Formula	Symmetry	Theory	Result
Mg<sub>2</sub>GaAs	Cm	r2SCAN	electrons per atom (filled shells, As 4p) 5.0; band centre from the Fermi level (filled shells, As 4p) -3.53 eV
Mg<sub>2</sub>MnGaN<sub>4</sub>	Pmn2<sub>1</sub>	r2SCAN	effective density of valence states at 300 K 3.4e+19 per cm³; distance to the next valence band of its spin 0.64 eV; distance to the valence top of the other spin 1.25 eV
Pt<sub>6</sub>CuGa	Fm-3m	r2SCAN	colour CIELAB (L*) 84; colour CIELAB (a*) -4; colour CIELAB (b*) 2; colour CIELAB (C*) 5
Ti<sub>2</sub>CrGa	P4/mmm	r2SCAN	electrons per atom (filled shells, Ti 3d) 2.9; band centre from the Fermi level (filled shells, Ti 3d) -1.56 eV; electrons per atom (filled shells, Cr 3d) 5.2; band centre from the Fermi level (filled shells, Cr 3d) -1.38 eV; electrons per atom (filled shells, Ga 4s) 1.2; band centre from the Fermi level (filled shells, Ga 4s) -6.82 eV
ordered PtSn<sub>0.5</sub>Si<sub>0.5</sub>	Pmmn	r2SCAN	states at the Fermi level 0.31 per eV per atom
CuZnSe<sub>2</sub>	P3m1	r2SCAN	interband ε2 (3 eV) 0.80; interband ε2 (5 eV) 7.7
WMn<sub>3</sub>Ni<sub>12</sub>	P4/mmm	r2SCAN	magnetic moment 0.0 μB/atom
BaMg<sub>2</sub>Pt<sub>3</sub>	P6/mmm	r2SCAN	resistivity times mean free path along worst axis 20.4 ×10⁻¹⁶ Ω m²
HfZrPtCu	Amm2	r2SCAN	calculated band gap 0.0 eV
CsCaCuCl<sub>4</sub>	P2<sub>1</sub>/m	r2SCAN+rVV10	electron mass (at 16° from the normal to the ab plane) 0.41 m_e; electron mass (along b) 0.44 m_e; electron mass (at 16° from a) 0.51 m_e
C<sub>18</sub>H<sub>14</sub>N<sub>4</sub>	P-1	r2SCAN+rVV10	elastic constant (C45) 3.5 GPa; elastic constant (C46) 2.0 GPa; elastic constant (C56) 7.6 GPa
CaZr<sub>2</sub>Pd<sub>9</sub>	P4/mmm	r2SCAN	absorption of a small sphere in water (400 to 700 nm) 9.7 μm²/μm³; absorption of a small sphere in water (700 to 1350 nm) 2.4 μm²/μm³